Computed values

Within r2SCAN meta-GGA, a Ti₄GaN₂(023) slab (Cmcm) is found to have a surface energy per unit area of 2.12 J m⁻².

a TaBe₃(011̄2) slab (R3̄m) was studied in r2SCAN meta-GGA, where its surface energy per unit area equals 2.93 J m⁻².